First-principles data

According to r²SCAN+D4+SOC, the (100) surface of CuClI in P-1 (16.2 Å film) (remark: doubtful: it includes the strain energy of another functional's geometry) has a specific surface energy of 0.32 J/m2. At the MS0 level, Rh_Mg× in hexagonal Mg₃RhPd₂Ga₃ in P6̄2m (27-atom simulation cell, with respect to the elemental phases) (remark: doubtful: it includes the strain energy of another functional's geometry) shows a defect formation enthalpy ΔH_f of 0.39 eV. According to r²SCAN+rVV10, the (100) surface plane of tetragonal Ni₃Sn in I4/mmm (film 3.8 angstroms in thickness) has a specific surface energy of 2.03 J/m2. At the N12 level, the (100) surface plane of orthorhombic H₂MnOCl₂ in Pnma (film 13.3 angstroms in thickness) shows a conduction band minimum below the vacuum level of 4.00 eV. At the mBEEF level, As substituting for In in Ti2InN in P63/mmc (12.5% As) shows a density of states N(E) averaged over approximately E_F ± 0.4 eV of 0.533 states/eV per atom. According to r²SCAN+D3(BJ), the (112̄0) surface plane of rhombohedral SrRhZnIn in R3m (film 6.6 angstroms in thickness) has a density of states N(E) averaged over approximately E_F ± 0.2 eV of 0.608 states/eV per atom. At the r²SCAN+SOC level, LaPtPdIn in R3m shows a density of states N(E) averaged over approximately E_F ± 0.4 eV of 0.476 states/eV per atom. At the LDA level, the (110) surface plane of orthorhombic PbSn₂S₂Se in Cmc2₁ (film 17.0 angstroms in thickness) (remark: doubtful: the cells may differ in a second way, such as a distortion that only some of them made, so their differences needn't come from the stated change) shows a conduction band minimum below the vacuum level of 3.91 eV. According to HSEsol, Pt_Pd× in rhombohedral Sc₄RhPt₂Pd in R3̄m (supercell of 32 atoms) has a density of states N(E) averaged over approximately E_F ± 0.4 eV of 0.452 states/eV per atom. According to HSE06, a neutral F interstitial in Ag3VF8 in C222 (36-atom cell) has a density of states N(E) averaged over approximately E_F ± 0.4 eV of 0.218 states/eV per atom. At the HSE06 level, Si substituting for Sb in A15 V3Sb in Pm-3n (1 in 8) shows a density of states N(E) averaged over approximately E_F ± 0.4 eV of 0.440 states/eV per atom. According to r²SCAN+SOC, Pt_Cu× in tetragonal PtPd₄Cu₄ in I4/mmm (27-atom simulation cell, with respect to the elemental phases) (remark: doubtful: it includes the strain energy of another functional's geometry) has a defect formation enthalpy ΔH_f of 0.10 eV. According to r2SCAN, the (110) surface plane of tetragonal Be₂SeTe in I4̄2d (film 5.7 angstroms in thickness) has a conduction band minimum below the vacuum level of 4.05 eV. At the HSEsol level, Hg_In in rhombohedral InFeB₂O₆ in R3̄ (site fraction 1/7) (remark: not the ground state) shows a calculated largest gap near E_F of 2.425 eV, a net μ_spin per cell of 34 Bohr magnetons and a highest spin magnetic moment among all atomic sites of 4.277 Bohr magnetons. At the PBEsol level, orthorhombic YScN₂ in Pmmm shows an arithmetic mean of the Voigt and Reuss shear moduli of 139.4 GPa, an aggregate Young's modulus Y (VRH) of 335.2 GPa, an isotropic Poisson ratio (VRH) of 0.203, a polycrystalline longitudinal elastic wave velocity v_l of 8.425 km s⁻¹, a polycrystalline transverse sound velocity of 5.146 km s⁻¹ and a Debye temperature (elastic) of 723.8 K. According to r2SCAN, rhombohedral Ba₆Mg₇ in R3̄m has a density of states N(E) averaged over approximately E_F ± 0.4 eV of 0.988 states/eV per atom. According to BEEF-vdW, cubic AuSb in Fm3̄m has a density of states N(E) averaged over approximately E_F ± 0.2 eV of 0.518 states/eV per atom and a Fermi-surface average of v_F of 12.02 10⁵ m/s. At the r2SCAN level, the (110) surface plane of cubic LaYRhCu in F4̄3m (film 12.3 angstroms in thickness) shows a calculated energy gap of 0.00 eV. According to r2SCAN, the (100) surface plane of orthorhombic FePd₃Cu in Cmcm (film 3.9 angstroms in thickness) (remark: doubtful) has a spin polarisation of the electronic states near the Fermi level of -58.31 %. According to PBEsol, YLuGe2O7 in C2 (remark: doubtful: two programs disagree under PBEsol) has an orientationally averaged effective hole mass (harmonic average) of 2.242 m0. At the r2SCAN level, Bi_Sn (site 3 of 3) in orthorhombic Ca₂AgZn₃Sn₄ in C222 (site fraction 1/12) shows a density of states N(E) averaged over approximately E_F ± 0.4 eV of 0.219 states/eV per atom. At the PBEsol level, the (110) surface plane of monoclinic Hf₂Nb₂CN₃ in P2/m (film 8.0 angstroms in thickness) shows a work function of 3.65 eV. According to r2SCAN, B2 MoW in Pm-3m has a volume per atom of 15.8 Å³ per atom. According to r2SCAN, the (100) surface plane of tetragonal Ag₄Cu₃ in I4mm (film 4.2 angstroms in thickness) has an average nearest-neighbor distance of 2.576 Å, an extent of the slab's atomic coordinates along the surface normal of 3.575 Å and a minimum distance between any two atoms of 2.329 Å.